Simulation summary

compound, space group, case, method, remark, axial hyperfine parameter b of ⁹¹Zr (defined by A∥ = a + 2b) [MHz]
m-zirconium oxide, -, "vacant oxygen site complexed with a lanthanum substitutional on zirconium, charge 0, spin 1/2, on the O site with 3 Zr at a mean 2.09 Å, about C1 symmetry, nucleus: Zr with 6 O at 2.07 to 2.17 Å, 3.6 Å from the atom with the most spin", PBEsol on HSE06 geometries, "hardly checked against measurements for such a metal; the orbital term is left out, and may be large; the isotropic part lacks core polarization", -13.0
HfZrO4, Pc, "Al on Hf's site next to W on Hf's site, polar orthorhombic phase, Hf and Zr in alternate (001) planes, charge -2, spin 3/2, about C1 symmetry, nucleus: Zr with 7 O at 2.05 to 2.29 Å, 3.42 Å from the atom with the most spin", r²SCAN on HSE06 geometries, hardly checked against measurements for such a metal; the isotropic part lacks core polarization; in a test radical the isotropic part was over 25% off the all-electron value, -0.28
ZrSiO4, I41/amd, "Al on Si's site next to F on O's site, charge -1, spin 1/2, about Cs symmetry, nucleus: Zr with 7 O at 2.16 to 2.34 Å and 1 F at 2.25 Å, with the most spin", PBEsol on HSE06 geometries, "hardly checked against measurements for such a metal; the orbital term is left out, and may be large; the isotropic part lacks core polarization", 19.8